First-principles data

1. AlPtCa [P4/nmm, #129], Na substituting for Ca, 1 in 8: HSE06 (remark: doubtful: it includes the strain energy of another functional's geometry) energy of substitution 1.13 eV
2. IrFeV6 [Pm-3, #200], Co substituting for Fe, 1 in 4: PET-OMat-S (machine-learned potential) energy of substitution -0.03 eV
3. K3B6O10Br [R3m, #160], Rb substituting for K, 1 in 6: PBEsol energy of substitution 0.10 eV
4. MnFeGe [Pmmn], Al substituting for Fe, 1 in 8: r2SCAN energy of substitution 0.63 eV